{"compound": "monoclinic HfO2", "system": "barium–tungsten complex (Ba_Hf–W_Hf), charge -1, spin 1/2, about C1 symmetry, nucleus: W with 6 O at 1.76 to 2.11 Å, part of the defect and with the most spin", "method": "DD-PBE0 on HSE06 geometries", "remark": "transition-metal guests' couplings missed their lab check; much of the isotropic part may be the PAW potential's error; the PAW potential made test molecules' isotropic parts too large; the orbital term is left out, and may be large; the isotropic part lacks core polarization", "A_iso(¹⁸³W) [MHz]": -201}